formula & case & theory & remark & core-level Cl 2p3/2 binding energy (from the vacuum level of the adsorbate-free surface, calibrated to one measured line) [eV] \\
\hline
a-SiO$_{2}$ with OH coverage of 4.1 nm⁻² & Cl atom (in Cl3Si; bonded to Si; one of 3 alike) of the adsorbed product of the step O-H* + Si(nPr)Cl3 → O-SiCl3* + C3H8, 0.69 nm⁻² coverage & HSE06 ΔSCF on r²SCAN+rVV10 geometries & its lab check passed, but had no case like this; one small patch, and a learned potential made the glass; the surface is metastable, as it has a lower form; the product may have lower forms & 206.25 \\